Simulation summary

| crystal | case | theory | remark | electron kinetic energy at the ionisation cross-section peak (E_peak) [eV] |
|---|---|---|---|---|
| gaseous Zn(tBu) | name: (tert-butyl)zinc | binary-encounter-Bethe (BEB) theory on G0W0 levels//ωB97X-D3(BJ) | not checked against measurements | 74 |